[HSE06] baddeleyite-type HfO2, selenium on the oxygen site (Se_{O}), charge +3, spin 1/2, on the O site with 3 Hf at a mean 2.08 Å, about C1 symmetry, nucleus: O with 4 Hf at 2.15 to 2.32 Å, 2.94 Å from the atom with the most spin (remark: this charge is never the stable one): ¹⁷O principal hyperfine coupling constant (smallest in magnitude) = -1.41 MHz, intermediate-magnitude principal value of the ¹⁷O hyperfine tensor = -1.55 MHz, ¹⁷O principal hyperfine coupling constant (largest in magnitude) = -8.74 MHz, core-polarization contribution to the ¹⁷O isotropic hyperfine coupling constant = 1.89 MHz
[HSE06] alpha-Al2O3 in R-3c, N on O's site next to Si on Al's site, charge -1, spin 1/2, about C1 symmetry, nucleus: O with 3 Al at 1.79 to 1.91 Å, 2.37 Å from the atom with the most spin (remark: this charge is never the stable one): ¹⁷O principal hyperfine coupling constant (smallest in magnitude) = -71.7 MHz, intermediate-magnitude principal value of the ¹⁷O hyperfine tensor = -71.8 MHz, ¹⁷O principal hyperfine coupling constant (largest in magnitude) = -101 MHz, core-polarization contribution to the ¹⁷O isotropic hyperfine coupling constant = 6.48 MHz
[HSE06] monoclinic ZrO2 in P2_1/c, tungsten on the zirconium site (W_{Zr}), charge +1, spin 1/2, about C1 symmetry, nucleus: O with 1 W at 1.95 Å and 2 Zr at 2.13 to 2.24 Å, 1.95 Å from the atom with the most spin: ¹⁷O principal hyperfine coupling constant (smallest in magnitude) = 4.78 MHz, intermediate-magnitude principal value of the ¹⁷O hyperfine tensor = 6.42 MHz, ¹⁷O principal hyperfine coupling constant (largest in magnitude) = -10.1 MHz, core-polarization contribution to the ¹⁷O isotropic hyperfine coupling constant = 1.93 MHz